{"formula": "Sn2TaTi5", "sg": "I4/mmm, tetragonal", "xc": "DFT (r2SCAN)", "net spin moment [μB per atom]": 0.16}
{"formula": "AgIn3IrPtY3", "sg": "P-6, hexagonal", "xc": "DFT (r2SCAN)", "ε″ (interband, 3 eV)": 13, "ε″ (interband, 5 eV)": 6.4}
{"formula": "C4RhSr3", "sg": "C2/m, monoclinic", "xc": "DFT (r2SCAN)", "electric field gradient (EFG) Vzz at rhodium nuclei [×10²¹ V/m²]": -22.9, "asymmetry parameter of the electric field gradient at Rh": 0.26}
{"formula": "La2Nb3O8S2", "sg": "Pnnm, orthorhombic", "xc": "DFT (r2SCAN)", "energy separation between the two highest valence bands [eV]": 0.00}
{"formula": "OZr4", "sg": "Pm-3m, cubic", "xc": "DFT (r2SCAN)", "optical absorption per unit volume of a small spherical particle in water between 400 and 700 nm [μm²/μm³]": 14, "optical absorption per unit volume of a small spherical particle in water between 700 and 1350 nm [μm²/μm³]": 4.4}
{"formula": "VNiPt14", "sg": "P4/mmm", "xc": "DFT (r2SCAN)", "net spin moment [μB per atom]": 0.00}
{"formula": "PdSiTi", "sg": "Pnma, orthorhombic", "xc": "DFT (r2SCAN)", "CIE 1976 lightness": 78, "CIELAB a* (+ red, − green)": 1, "b* (CIELAB color)": 1, "metric chroma C*ab": 2}
{"formula": "La4Y5", "sg": "I4/mmm, tetragonal", "xc": "DFT (r2SCAN)", "mean Bader charge on lanthanum atoms [e]": -0.09, "mean Bader charge on yttrium atoms [e]": 0.10}